DFT results

[WC] AlSiP3 (space group Pnma, No. 62), (100)-oriented surface, 11.7 Å thick (remark: doubtful: it includes the strain energy of another functional's geometry): surface energy σ = 0.97 J m⁻²